Calculated properties

At the DLPNO-CCSD(T)/CBS//B3LYP-D4 plus ωB97M-V/SMD solvation level, the breaking of the In-As bond in a cluster model of InAs, In(OH)<sub>2</sub>(H<sub>2</sub>O)-AsH<sub>2</sub>, on reaction with OH⁻ in the aqueous phase (1 further explicit water, etchant at 1 mol/L, an alternative to the lowest path found, hydrolysis) (remark: this method missed its lab check; the metal has fewer neighbors than in many solids, so may react far more easily than its film; the metal may hold too few waters; with so few waters the barrier may be far off; ωB97M-V's barriers on metals are below measured ones) shows a Gibbs free energy barrier at 25 °C (largest rise from the reactants or any preceding minimum) of 112.7 kJ/mol.

According to r²SCAN+rVV10, the Mo(110)/wz-Ga<sub>0.67</sub>Sc<sub>0.33</sub>N(0001)/Mo(110) heterostructure under short-circuit conditions (8 cation planes thick, ordered alloy with zigzag chains of the rarer cation, bcc Mo strained to fit the film, single domain, at the interface that the polarization points toward) (remark: not checked against measurements; the electrode is strained by up to 5.2%; an interface reacted; the film reconstructed here) has a N<sub>contacts</sub>/A for Sc(film)–Mo(electrode) of 10.6 per nm², a shortest Sc(film)–Mo(electrode) distance of 2.83 Å and an average Sc(film)–Mo(electrode) contact distance of 3.47 Å.

At the r²SCAN with HSE06 band edges level, an Ir dopant on a Ga site in Ga<sub>7</sub>AlAs<sub>8</sub> (F-43m, cubic) (ordered alloy, Wyckoff position 4a, coordinated by 4 As at an average distance of 2.46 Å) (remark: unreliable, as a larger cell changes the relaxation energy greatly) shows a structural relaxation energy after a defect of charge +1 captures an electron of 0.18 eV and an average phonon energy ⟨ħω⟩ for electron trapping at a defect of charge +1 of 20 meV.

At the rev-vdW-DF2 on r²SCAN+rVV10 geometries level, the reaction Si-C + HBr → Si-Br + H-C of one molecule with one Si-C bond in amorphous SiC:H with a hydrogen content of 42 at.% (simulation cell Si<sub>40</sub>C<sub>44</sub>H<sub>60</sub>) (attack at Si in 4-fold C coordination, breaking a typical 1.92 Å bond to C, which has 2 H and 2 Si nearest neighbors and bond angles of 103°, 109° and 120° with that bond) (remark: barely checked against measurements; the glass is a bond-switching model; other bonds change too; probably about 0.2 eV too low, to judge by coupled cluster on molecules; the highest of 2 saddles; a higher saddle may lie on the way) shows a TS energy (relative to the isolated molecule and bare glass) of 3.32 eV and a reaction barrier measured from the molecule's most stable state beside the bond of 0.29 eV.

According to LC-ωPBE + transition-state theory with a kT/h prefactor, a Si dangling bond (backed by three O) near the interface of SiO2 on Si(111) (model 2) (1.2 Å into the amorphous SiO2 from interface 1, total charge 0, reaction: Si• + H2 → Si-H + H) (remark: one path at one site in one model; the same calculation in HSE06 missed its lab check) has a common logarithm of the forward rate coefficient in s⁻¹, with zero-point correction, at 125 °C of 8.4, a common logarithm of the forward rate coefficient in s⁻¹, with zero-point correction, at 400 °C of 10.5, a log10(k<sub>reverse</sub> [s⁻¹]) at 125 °C, incl. ZPE of 10.4 and a log10(k<sub>reverse</sub> [s⁻¹]) at 400 °C, incl. ZPE of 11.7.

According to HSE06 on r²SCAN geometries, an O atom (bonded to 2 In and 1 Ga; 3.25 Å from the defect) at an O vacancy holding two H (charge +2; as one H on metal and a hydroxyl; the missing O was bonded to 1 In and 2 Ga; nearest metals Ga at 1.8 Å, Ga at 2.0 Å, In at 2.6 Å, In at 3.3 Å and In at 3.3 Å) in a-InGaO (In:Ga = 2:1) (remark: such values missed their lab check; a learned potential made the glass; includes a lasting rearrangement of the glass) has a ¹⁷O quadrupolar coupling constant C_Q of 5.42 MHz.

According to PW6B95-D3(BJ)//ωB97X-D3(BJ), the bimolecular gas-phase exchange Ir(CH<sub>2</sub>CHCH<sub>2</sub>)(CO)<sub>3</sub> + Zn(C<sub>2</sub>H<sub>5</sub>)<sub>2</sub> → Ir(C<sub>2</sub>H<sub>5</sub>)(CO)<sub>3</sub> + Zn(CH<sub>2</sub>CHCH<sub>2</sub>)(C<sub>2</sub>H<sub>5</sub>) (remark: not checked against measurements; DFT didn't confirm the whole path; the saddle lies below the separated products; part of the path wasn't followed, so the barrier may be higher) has a 298 K enthalpy of the transition structure on the singlet PES relative to infinitely separated reactants of 4.2 kJ/mol.

At the HSE06 on r²SCAN geometries level, Cd_Si at the extrinsic Frank partial in Si (Fd-3m, cubic) (Burgers vector 1/3⟨111⟩, line along ⟨110⟩, fault plane (111), core structure: 5/7 ring, with every atom fourfold, one defect per 15.4 Å of line) (remark: not checked against measurements) shows a lowest-formation-energy charge state in the dislocation core, E<sub>F</sub> at midgap of 0.00 e, a most stable charge state in the bulk with the Fermi level at mid-gap of -1 e, an ε(+1/0) − E<sub>VBM</sub> in the bulk of 0.20 eV, an ε(0/-1) − E<sub>VBM</sub> in the bulk of 0.47 eV and an ε(-1/-2) − E<sub>VBM</sub> in the bulk of 0.83 eV.

According to HSE, Y on Al's site next to Zr on Al's site in wurtzite AlN (P63mc) (charge 0, spin 1/2, about Cs symmetry, nucleus: Zr with 5 N at 2.05 to 2.72 Å, part of the defect and with the most spin) (remark: not checked against measurements; the sign means little, as η is near 1) has a ⁹¹Zr quadrupole coupling constant C<sub>Q</sub> of 13.0 MHz and a η<sub>Q</sub> of 0.98.

At the r²SCAN on HSE06 geometries level, a F dopant on an O site paired with a F dopant on an O site in hafnon (HfSiO<sub>4</sub>) (charge +1, spin 1/2, about C2 symmetry, nucleus: O with 1 Si at 1.63 Å and 2 Hf at 2.13 to 2.31 Å, 3.22 Å from the atom with the most spin, mean of 2 alike) (remark: this charge is never the stable one; in a test radical the isotropic part was over 25% off the all-electron value) shows an isotropic ¹⁷O HFCC of -6.08 MHz and an axial component of the ¹⁷O hyperfine tensor, (A∥ − A<sub>iso</sub>)/2 of -1.43 MHz.

At the r²SCAN level, an O atom (bonded to 2 Ga and 2 Zn; to 2 Ga and 1 Zn without the defect; 3.38 Å from the defect) at an O vacancy (charge +2; the missing O was bonded to 1 Ga and 2 Zn; nearest metals Zn at 1.9 Å, Ga at 2.4 Å, Zn at 2.4 Å, Ga at 2.7 Å and Zn at 2.8 Å) in a-GaZnO (Ga:Zn = 1:1) (remark: such values missed their lab check; a learned potential made the glass) shows a ¹⁷O quadrupolar coupling constant C_Q of -1.41 MHz and an asymmetry parameter η of the electric field gradient tensor of 0.29.

According to HSE06 on r²SCAN+rVV10 geometries, the P21/c monoclinic phase of ZrO<sub>2</sub> with Sr dopants at 6.25% of cation sites and charge-neutralizing O vacancies at 3.12% of sites (lattice-matched to the polar phase's (001) plane under 0% biaxial strain, own minimum-energy orientation, cation disorder from a single Zr<sub>30</sub>Sr<sub>2</sub>O<sub>62</sub> SQS) (remark: not checked against measurements) has an energy above the polar Pca2_1 film of -14.3 meV per formula unit.

At the PBEsol on r²SCAN+rVV10 geometries level, a shorted capacitor of tetragonal (P4mm) PbZr0.5Ti0.5O3 (001) between Rh-ended RhAl(001) electrodes (16 cation planes thick, ending in (Zr,Ti)O2 below and PbO above, ordered alloy, CsCl-type RhAl strained to fit the film, abrupt single-domain model) (remark: not checked against measurements; the electrode is strained by up to 5.2%; a band edge is near the Fermi level in r2SCAN+rVV10, so carriers may spill into the film) shows a Φ<sub>Bn</sub>(P↑) − Φ<sub>Bn</sub>(P↓), averaged over both interfaces of 0.43 eV.

According to harmonic transition-state theory on optB88-vdW//rev-vdW-DF2, Si<sub>3</sub>H<sub>8</sub>(ads) → SiH<sub>3</sub>SiH<sub>2</sub>SiH<sub>2</sub>(ads) + H(ads) on Si-terminated tetragonal MoSi<sub>2</sub>(112), PF<sub>3</sub>-precovered at 4.0 nm⁻² (in-plane cell area 1.24 nm²) (remark: the same calculation in rev-vdW-DF2 missed its lab check on clean surfaces' barriers; the layer has a lower arrangement that the search missed; the surface itself rearranges; counts from the reactant's rearranged layer; the top may be too high, as its layer is in a higher form than the reactant's; the search may have missed a lower arrangement of the layer) has a log10 of the reactive uptake coefficient at 300 °C, excluding site blocking by the layer of -3.1.

At the HSE06 on r²SCAN+rVV10 geometries level, an α-In<sub>2</sub>Se<sub>3</sub>-type monolayer of GaInSSe<sub>2</sub> with Se-Ga-S-In-Se stacking from the bottom (polar form: fourfold metal down, structure: reversed, fourfold metal up, lattice of the polar form) (remark: not checked against measurements) shows a total energy referenced to the polar state of 552.20 meV per 5-atom cell and a V(top vacuum) − V(bottom vacuum) of 1.280 V.

According to PBEsol ΔSCF on r²SCAN+rVV10 geometries, a C atom (bonded to 3 H and N; one of 6 alike) of intact adsorbed ZrCp(NMe2)3 on dehydrated amorphous SiO<sub>2</sub> surface exposing strained silicon atoms and bearing 1.4 free OH groups per square nanometer (surface concentration Γ = 0.69 nm⁻²) (remark: not checked against measurements; one small patch, and a learned potential made the glass; the surface is metastable, as it has a lower form; partly dissociated, with a bond stretched by over 18%; at best metastable, as a reacted form is lower) has a C 1s XPS peak shift on the binding-energy scale, referenced to the C site bonded to 3 H and N in the gas-phase ZrCp(NMe2)3 precursor of 0.83 eV.

At the r²SCAN level, interstitial Ta in bromellite (BeO) (remark: this charge state isn't settled) shows a distance between Ta and its nearest neighbor O in the +5 charge state of 1.87 Å, a distance between Ta and its nearest neighbor O in the 0 charge state of 2.01 Å, a distance between Ta and its nearest neighbor O in the -1 charge state of 1.85 Å, a distance between Ta and its nearest neighbor O in the -2 charge state of 1.97 Å, a distance between Ta and its nearest neighbor O in the -3 charge state of 2.09 Å and a distance between Ta and its nearest neighbor Be in the -5 charge state of 1.93 Å.

At the r²SCAN level, an O atom (of a hydroxyl; neighbours In at 2.20 Å (which has 5 O), Zn at 2.26 Å (5 O), In at 2.40 Å (6 O); H at 1.005 Å; 1.0 Å from the defect) at interstitial H (charge +1; as a hydroxyl; nearest metals In at 2.5 Å, In at 2.6 Å, Ga at 2.6 Å, Zn at 2.7 Å and In at 2.7 Å) in amorphous indium gallium zinc oxide with an atomic ratio of In:Ga:Zn = 2:1:3 (remark: such values missed their lab check; a learned potential made the glass; the sign means little, as η is near 1) shows a ¹⁷O quadrupolar coupling constant C_Q of -3.50 MHz and an asymmetry parameter η of the electric field gradient tensor of 0.83.

According to RPBE on rescaled r²SCAN geometries, a free-standing 0.67 nm thick (100) film of NbP (I41md) (4 atomic layers, with 2.6 F atoms/nm² adsorbed in an ordered layer on the top face) has a N(E<sub>F</sub>) per atom of the conductor of 0.536 states/(eV atom).

According to ωB97M-V//ωB97X-D3(BJ), dissociative electron attachment to gas-phase Cr(CO)<sub>4</sub>(PF<sub>3</sub>) producing Cr(CO)<sub>3</sub>(PF<sub>3</sub>)⁻ and CO (remark: not checked against measurements) has a 0 K thermochemical threshold energy of -0.22 eV.

According to r²SCAN, a Zn atom (bonded to 4 O; 3.55 Å from the defect) at an O vacancy holding two H (charge +2; as one H on metal and a hydroxyl; the missing O was bonded to 3 In and 1 Zn; nearest metals Zn at 1.9 Å, In at 2.1 Å, In at 2.2 Å, Ga at 3.7 Å and In at 3.8 Å) in amorphous indium gallium zinc oxide with an atomic ratio of In:Ga:Zn = 2:1:2 (remark: such values missed their lab check; a learned potential made the glass; the sign means little, as η is near 1) has a ⁶⁷Zn quadrupolar coupling constant C_Q of -18.8 MHz and an asymmetry parameter η of the electric field gradient tensor of 0.99.

At the LAK on r²SCAN geometries level, an In atom (bonded to 6 O; 3.89 Å from the defect) at an O vacancy (charge +2; the missing O was bonded to 1 In and 3 Zn; nearest metals In at 1.9 Å, Zn at 2.2 Å, Zn at 2.6 Å, Zn at 3.0 Å and Zn at 3.3 Å) in amorphous In-Zn oxide (In:Zn = 1:1) (remark: such values missed their lab check, which had only other elements; a learned potential made the glass; includes a lasting rearrangement of the glass) shows a C_Q (e²qQ/h) of ¹¹⁵In of 285 MHz.

According to ωB97X-D3(BJ), the gas-phase reaction WBr₅ + CH₃SH → W(CH₃S)Br₄ + HBr has a ΔS<sub>rxn</sub> at 298 K and 1 bar of -23.4 J/(mol K) and a vibrational zero-point term in Δ<sub>r</sub>H of -3.5 kJ/mol.

According to r²SCAN+rVV10, the added Co atom (originally bonded to 4 Cl) carrying 2 hfac (the surface has 2 Cl fewer) on CoCl<sub>2</sub>(10-14) with one added CoCl<sub>2</sub> unit (surface area of 1.49 nm² per cell) has a Bader net atomic charge (NAC) of Co of 1.39 e, a total Bader charge on the ligands of -1.51 e, a displacement of the Co atom away from the surface of 0.50 Å, a shortest Co-surface bond distance, d<sub>min</sub> of 2.32 Å and a remaining back-bond count of the Co atom to the surface of 1.

At the r²SCAN+rVV10 level, a Cl atom (bonded to Cl, and to O and Zr of the surface) of intact adsorbed Cl2 on (-111)-oriented monoclinic ZrO<sub>2</sub> after surface hydroxylation (4.5 × 10¹⁴ OH/cm² in bridging sites) (surface concentration Γ = 0.75 nm⁻²) (remark: at best metastable, as a reacted form is lower; a bond of the surface opens) shows a chlorine–chlorine bond length of 2.34 Å, a bond length between adsorbate Cl and surface O of 1.97 Å, a bond length between adsorbate Cl and surface Zr of 3.06 Å and a height relative to the topmost heavy atom of the surface before adsorption of 0.9 Å.

According to LAK on r²SCAN geometries, P-4m2 Si<sub>3</sub>Ge with 2.5×10²⁰ Te atoms/cm³ occupying 0.694% of the Si positions (ordered alloy, neutral dopants (periodic supercell), site neighbored by 2 Si and 2 Ge, pristine r2SCAN lattice, site symmetry mm2, spin-orbit coupling excluded) (remark: not checked against measurements; another form is close in energy, and other methods may prefer it; its carriers are neither clearly free nor bound) has a calculated ΔE<sub>g</sub> on doping (host-like band edges) of -0.025 eV.

At the DD-PBE0 on HSE06 geometries level, vanadium (V, which isn't a vacancy) on Si's site next to a vacancy of C in 4H-SiC (P63mc) (4H polytype, charge +2, spin 1/2, on the hexagonal site of C and the quasi-cubic site of Si, about Cs symmetry, nucleus: Si with 4 C at 1.88 to 1.91 Å, 3.31 Å from the atom with the most spin) (remark: the isotropic part lacks core polarization) shows a ²⁹Si isotropic hyperfine coupling constant of -27.7 MHz and an axial spin-dipolar term b of the ²⁹Si A-tensor (A∥ = a<sub>iso</sub> + 2b) of -2.02 MHz.

At the harmonic transition-state theory on r²SCAN+rVV10//rev-vdW-DF2 level, the surface reaction Al(C<sub>2</sub>H<sub>5</sub>)<sub>3</sub>I* + Cu* → Al(C<sub>2</sub>H<sub>5</sub>)<sub>2</sub>I* + Cu(C<sub>2</sub>H<sub>5</sub>)* on η2-CuAl(001) (setting b < c < a) with a mixed Al/Cu surface termination (remark: the same calculation in rev-vdW-DF2 missed its lab check on barriers; the path's real top is probably higher; only an estimate, as no saddle converged) shows a common logarithm of the rate constant of the forward reaction in s⁻¹ per site, at 200 °C and unit coverages of 5.6, a common logarithm of the rate constant of the forward reaction in s⁻¹ per site, at 300 °C and unit coverages of 6.9, a common logarithm of the rate constant of the forward reaction in s⁻¹ per site, at 400 °C and unit coverages of 7.7 and a log10(k<sub>rev</sub>/s⁻¹) at 300 °C, per site at unit coverages of -2.5.

According to r²SCAN with half a core hole, an O atom (of a hydroxyl; neighbours Ga at 1.87 Å (which has 4 O), In at 2.17 Å (6 O); H at 0.983 Å; 0.98 Å from the defect) at interstitial H (charge +1; as a hydroxyl; nearest metals Ga at 2.3 Å, In at 2.6 Å, In at 2.8 Å, Ga at 3.1 Å and In at 3.2 Å) in amorphous indium gallium zinc oxide with an atomic ratio of In:Ga:Zn = 2:1:1 (broadening of 1 eV, energy axis shifted so the ZnO peak matches experiment) (remark: not checked against measurements; a learned potential made the glass; includes a lasting rearrangement of the glass) has an O K-edge absorption cross section at the 1st of 2 peaks of 1.45 Mb and an O K-edge XAS peak cross-section (peak 2 of 2) of 1.17 Mb.

At the HSE06 ΔSCF on r²SCAN+rVV10 geometries level, a surface Ge atom (bonded to 3 Ge, and to N of the adsorbate; 0.5 Å below the adsorbate-free surface's top heavy atom; one of 2 alike) beside the adsorbed product of the step Zr(NMe2)4 → Zr(NMe2)3* + NMe2* on bare (100)-oriented germanium surface with asymmetric dimers in a primitive (2×2) pattern (surface concentration Γ = 0.78 nm⁻²) (remark: its lab check passed, but had no case like this; a 3p hole stands in for the 3d one; the product may have lower forms) shows a Ge 3d5/2 binding energy (referenced to the vacuum level of the adsorbate-free surface, calibrated to one measured line) of 33.97 eV and a Ge 3d5/2 core-level shift with respect to the substrate line of 0.15 eV.

At the HSE06 ΔSCF on r²SCAN+rVV10 geometries level, a surface O atom (bonded to Ga and In, and to Zr of the adsorbate; 0.4 Å below the adsorbate-free surface's top heavy atom) beside reacted Zr(NEtMe)4 (turned into C12H33N4Zr (with H from the slab, on Ga and O)) on a-InGaZnO<sub>4</sub> functionalized with OH at 6.9 groups/nm² (surface concentration Γ = 0.43 nm⁻²) (remark: its lab check passed, but had no case like this; one small patch, and a learned potential made the glass; the surface is metastable, as it has a lower form; other products may be lower) shows an O 1s binding energy (referenced to the vacuum level of the adsorbate-free surface, calibrated to one measured line) of 534.34 eV and an O 1s core-level shift with respect to the substrate line of -0.19 eV.

According to r²SCAN+rVV10//rev-vdW-DF2, the reaction SiH3N(CH3)2* → N(CH3)2* + SiH3* on Si-terminated MnP-type RhSi(011) (axes b < a < c) precovered with 20.2 Rh per nm² (in-plane cell area 1.58 nm²) (remark: the same calculation in rev-vdW-DF2 missed its lab check on clean surfaces' barriers; the path may rise further; only an estimate, as no saddle converged; a reactant or product has no intact minimum; further bonds break past the saddle) has an apparent activation barrier, referenced to the gas-phase reactant of -0.65 eV.